Calculated properties

| Crystal | Case | Theory | Remark | ¹⁷O C_Q [MHz] |
|---|---|---|---|---|
| amorphous InGaZnO4 of low density (5.24 g/cm³) | O atom (bonded to 2 In and 1 Ga; 3.93 Å from the defect) at an O vacancy (charge +2; the missing O was bonded to 2 Ga and 1 Zn; nearest metals Zn at 2.3 Å, Ga at 2.5 Å, Ga at 2.7 Å, In at 3.3 Å and Ga at 3.8 Å) | HSE06 on r²SCAN geometries | such values missed their lab check; a learned potential made the glass; includes a lasting rearrangement of the glass | 5.76 |
| amorphous oxide with a metal composition of In:Ga:Zn = 2:1:1 | O atom (bonded to 2 In and 1 Ga; to 3 In and 1 Ga without the defect; 3.72 Å from the defect) at an O vacancy (charge +2; the missing O was bonded to 3 In and 1 Zn; nearest metals Zn at 2.1 Å, In at 2.2 Å, In at 2.8 Å, In at 2.9 Å and Ga at 3.1 Å) | LAK on r²SCAN geometries | such values missed their lab check; a learned potential made the glass; includes a lasting rearrangement of the glass | 3.76 |